Calculated properties

r2SCAN run on HfCrP (Pnma), (001) surface, 3.7 Å film (remark: doubtful) finished: magnetization M = 0.41 μB per atom
PBEsol run on NiPtCoFe (R3m), (11-20) surface plane, thickness t = 5.2 Å finished: magnetization M = 1.40 μB per atom
HSE06 run on Fe11Si (Cmmm), (010) surface, 11.8 Å film finished: magnetization M = 2.49 μB per atom
WC run on Al2Ni3Co2 (C2/m) finished: magnetization M = 0.44 μB per atom
LDA+U run on rock-salt neodymium(III) nitride finished: magnetization M = 1.50 μB per atom; vs experiment: saturation moment per atom 1.55 μB (NaCl type, 0 K)
HSE06 run on cobalt monosilicide (Pnma), (100) surface plane, thickness t = 7.9 Å finished: magnetization M = 0.56 μB per atom
r2SCAN run on Mn2BaC2 (I4/mmm) finished: magnetization M = 0.58 μB per atom
r2SCAN run on AlCuFe (P4/nmm), (100) surface plane, thickness t = 4.4 Å finished: magnetization M = 0.96 μB per atom
rVV10+U run on CoMgLi2F6 (R3) finished: magnetization M = 0.30 μB per atom
r2SCAN run on Ca3Co4Ga2 (C2/m), (010) surface, 8.2 Å film finished: magnetization M = 0.49 μB per atom
r2SCAN run on Ga2NiCo2IrMn2 (P-4m2) finished: magnetization M = 1.17 μB per atom
TASK run on erbium manganite (Pnma), (001) surface plane, thickness t = 5.2 Å finished: magnetization M = 1.40 μB per atom
optB88-vdW run on AlCo3Mn2 (Cmmm), (010) surface plane, thickness t = 11.9 Å finished: magnetization M = 1.36 μB per atom
HSE06 run on dicalcium manganate, film, in (010) orientation,, around 14 Å in thickness, indices relative to the ordered structure's axes, outermost Ca exchanged for Mg finished: magnetization M = 0.43 μB per atom
PBEsol run on Co4PtNi8 (C2/m), (100) surface, 11.7 Å film finished: magnetization M = 0.99 μB per atom
r2SCAN run on AlFeMn (P4/nmm) finished: magnetization M = 1.93 μB per atom
HSEsol run on FeMnS3 (P21/m), (010) surface plane, thickness t = 6.5 Å finished: magnetization M = 1.00 μB per atom
HSE06+D3(BJ) run on VHfSe4 (P21/m), free-standing 2D crystal, number of layers: 1 (remark: doubtful: the cells may be in different spin or electronic states, so their differences needn't come from the stated change) finished: magnetization M = 0.19 μB per atom
SOGGA run on barium vanadium trisulfide, film, in (110) orientation,, ~11 Å thick, outermost S replaced by O finished: magnetization M = 0.10 μB per atom
HSE06 run on Ga5CuCo4 (P4/mmm) finished: magnetization M = 0.35 μB per atom
SCAN+rVV10 run on TiRb2F5 (Immm), (010) surface plane, thickness t = 15.8 Å finished: magnetization M = 0.12 μB per atom
PBEsol run on Pb2RuNaO6 (P21/c), (001) surface plane, thickness t = 8.1 Å (remark: doubtful: the cells may differ in a second way, such as a distortion that only some of them made, so their differences needn't come from the stated change) finished: magnetization M = 0.10 μB per atom
HISS run on Cu2AgAlNi12 (P-1) finished: magnetization M = 0.66 μB per atom
HSE06 run on CuO2Br, film, in (11-20) orientation,, around 9 Å in thickness, indices relative to the ordered structure's axes, outermost Cu exchanged for Co finished: magnetization M = 0.34 μB per atom
r2SCAN run on Sr2UCu2S5 (C2/m), (010) surface, 3.9 Å film finished: magnetization M = 0.20 μB per atom
WC run on NiPd2 (Immm), (110) surface plane, thickness t = 10.8 Å finished: magnetization M = 0.52 μB per atom
HSE06 run on Ni2PtFe2Mn (P4mm), (110) surface plane, thickness t = 7.4 Å (remark: not the ground state; doubtful: the cells may be in different spin or electronic states, so their differences needn't come from the stated change) finished: magnetization M = 2.08 μB per atom
PBEsol+SOC run on Bi2FeF8 (C2/m) finished: magnetization M = 0.36 μB per atom
N12 run on SnAuU (P63/mmc), (11-20) surface plane, thickness t = 10.0 Å finished: magnetization M = 1.04 μB per atom
PBEsol run on Pt7Co2 (Fmmm) finished: magnetization M = 0.68 μB per atom
PBEsol run on Cs2PuO2Cl4 (C2/m), (001) surface, 17.7 Å film finished: magnetization M = 0.22 μB per atom
PBEsol run on Ga2Ti6C (Fm-3m), (111) surface plane, thickness t = 9.4 Å finished: magnetization M = 0.26 μB per atom